Calculations on tetragonal Pt4GaSi (P4/mmm) with HSE06 hybrid DFT yield a near-Fermi-level density of states (DOS, window half-width ≈ 0.2 eV) of 0.123 states/eV per atom, a Hill-averaged shear modulus GH of 82.08 GPa, an isotropic Young's modulus in the Voigt–Reuss–Hill (VRH) scheme of 218.1 GPa, a stiffness matrix element C11 of 325.7 GPa, a stiffness matrix element C12 of 182.5 GPa and a stiffness matrix element C13 of 136.1 GPa.
Calculations on tetragonal RbKCdS2 (I-4m2) with WC yield a calculated band gap of 0.96 eV.